Pt3NiSe8 in R-3m, Au substituting for Pt, 1 in 12; rVV10; energy of substitution 1.48 eV